Computed values

Task: estimate the transition-state theory on HSE06-D3(BJ)//r2SCAN+rVV10 result for the reaction Si2H6(g) → Si2H5* + H* (dissociative adsorption) at the two atoms of one dimer (bare Si and bare Si) on clean Si(001)-2×1, strained by +1.5% in its plane (2.44 nm² cell) (remark: r2SCAN+rVV10 missed its lab check on barriers).
Answer: log10 of the rate constant of crossing the barrier in s⁻¹ (from the adsorbed state, 1000 °C) 10.9